| Formula | Symmetry | System | Method | Remark | Result |
|---|---|---|---|---|---|
| corundum (Al2O3) | - | nearest-neighbor Ga_Al–V_Al pair, charge 0, spin 3/2, about C1 symmetry, nucleus: Al with 6 O at 1.82 to 1.98 Å, 4.69 Å from the atom with the most spin, mean of 2 alike | DFT-HSE06 | a state with opposed spins is lower; the ground state is unsure | ²⁷Al quadrupolar coupling constant 3.18 MHz; asymmetry parameter of the electric-field-gradient (EFG) tensor 0.71; Voronoi spin population of the atom -0.006 electrons; atomic s spin population ρs (PAW sphere) -0.003 electrons; PAW-sphere p spin population of the atom -0.004 electrons |
| wurtzite AlN | P6_3mc | nearest-neighbor Mg_Al–H_i pair, charge +1, spin 1/2, about Cs symmetry, nucleus: Al with 4 N at 1.87 to 1.91 Å, 1.91 Å from the atom with the most spin | r²SCAN on HSE06 geometries | - | ²⁷Al quadrupolar coupling constant 4.05 MHz; Voronoi spin population of the atom -0.001 electrons |